| compound | symmetry | case | theory | remark | initial-state chemical shift of the zirconium 3d binding energy for one atom 3.1 Å from the centre of the defect, referenced to the perfect lattice [eV] | initial-state chemical shift of the zirconium 3d binding energy for one atom 5.2 Å from the centre of the defect, referenced to the perfect lattice [eV] |
|---|---|---|---|---|---|---|
| monoclinic O2Zr | P2_1/c, No. 14 | Ge–Ti complex (GeZr–TiZr), net charge -2 e | r2SCAN | such values missed their lab check, which had only other elements | -0.29 | -0.38 |